formula  case  theory  remark  oxygen-17 quadrupolar coupling C_Q [MHz]
amorphous InGaZnO4  O atom (bonded to 2 In and 1 Ga; 3.92 Å from the defect) at an O vacancy holding two H (charge +2; as one H on metal and a hydroxyl; the missing O was bonded to 2 In, 1 Ga and 1 Zn; nearest metals Ga at 2.0 Å, In at 2.2 Å, Zn at 2.5 Å, In at 2.5 Å and Zn at 3.2 Å)  LAK on r²SCAN geometries  such values missed their lab check; a learned potential made the glass  3.65